Simulation summary

1. hexagonal Al3 Pd1 Si2 Y3 (P-62m): PBEsol ΔEf -0.85 eV atom⁻¹
2. cubic Al1 Lu3 (Pm-3m): mBEEF ΔEf -0.20 eV atom⁻¹
3. orthorhombic Si6 Ta2 W1 (C222): HSE06 ΔEf -0.45 eV atom⁻¹
4. orthorhombic Ir1 Mo1 Rh1 W1 (Pmmm): PBEsol ΔEf -0.26 eV atom⁻¹